{"formula": "cubic double perovskite barium magnesium tungstate", "xc": "HSE", "total magnetic moment per atom [μB/atom]": 0.0}
{"formula": "rhombohedral AcInSe₂", "sg": "No. 166", "xc": "r²SCAN", "total magnetic moment per atom [μB/atom]": 0.0}
{"formula": "trigonal Hg₃ZrTe₂Br₆", "sg": "No. 164", "xc": "HSE", "calculated minimum vertical gap between the valence and conduction bands [eV]": 3.31}
{"formula": "cubic Y₂FeH₆", "sg": "No. 225", "xc": "r²SCAN", "total magnetic moment per atom [μB/atom]": 0.2}
{"formula": "trigonal Li₂SnTe₂", "sg": "No. 164", "xc": "r2SCAN+rVV10", "volume per atom [Å3/atom]": 27}
{"formula": "tetragonal Li₂Cd₂In", "sg": "No. 127", "xc": "r2SCAN, for the best-conducting or the mean polarisation", "lowest plasmon energy (best-conducting or mean polarization) [eV]": 9.05}
{"formula": "delafossite copper indium oxide", "sg": "No. 166", "xc": "r²SCAN", "ΔHf [eV/atom]": -1.3}
{"formula": "monoclinic Ba(N₃)Cl", "sg": "No. 11", "case": "gap: HSE06, wavelength: 589, thickness: 500", "xc": "r2SCAN+rVV10 with independent particles and HSE06's gap", "ion-clamped dielectric constant within the independent-particle approximation (IPA)": 3.49}
{"formula": "B3 aluminum antimonide", "case": "carriers: holes", "xc": "PBEsol, with HSE06's band energies", "μp along the axis of maximum hole mobility, from full matrix elements [cm²/Vs]": 520, "hole mobility weighted by the density-of-states effective mass to the power 3/2 [cm²/Vs]": 250, "τm (holes) [fs]": 120, "magnitude of the thermoelectric power α for hole doping of 10¹⁸ cm⁻³ within that model [μV/K]": 370, "proportion of the resistance to hole transport caused by acoustic modes [%]": 30, "valence-band DOS mass m*_DOS based on HSE06 band energies [m₀]": 0.61}
{"formula": "trigonal Li₅BCH₂", "sg": "No. 164", "xc": "r²SCAN", "volume per atom [Å3/atom]": 10}
{"formula": "orthorhombic La₃AlO₆", "sg": "No. 36", "xc": "HSE", "calculated minimum vertical gap between the valence and conduction bands [eV]": 5.85}
{"formula": "LiSc2Cu3P4", "sg": "P3m1", "xc": "r2SCAN+rVV10, from the optical spectrum", "free-carrier plasma energy [eV]": 4.02}
{"formula": "tetragonal AgYS₂", "sg": "No. 109", "xc": "r²SCAN", "mass density [g/cm³]": 4.93, "decomposition energy ΔEd (compound minus competing phases) [meV atom⁻¹]": 21, "cohesive energy [eV/atom]": 4.77}
{"formula": "orthorhombic TlIn₃I₄", "sg": "No. 25", "xc": "r2SCAN+rVV10, averaged at 300 K", "⟨mh*⟩ [m₀]": 0.35}
{"formula": "A15 Nb₃Pt", "sg": "No. 223", "xc": "r²SCAN", "degree of current spin polarization (negative when minority-spin dominated) [%]": 0.0, "smallest principal value of the plasma frequency tensor [eV]": 2.67, "maximum plasma frequency over all directions [eV]": 2.67, "resistivity scaling figure of merit ρ0 × λ [10⁻¹⁶ Ω m²]": 13.9, "best-axis ρλ product [10⁻¹⁶ Ω m²]": 13.9, "ρ × λ (worst-case axis) [10⁻¹⁶ Ω m²]": 13.9}
{"formula": "hexagonal ScVC₂", "sg": "No. 187", "xc": "LDA", "ΔHf [eV/atom]": -0.6}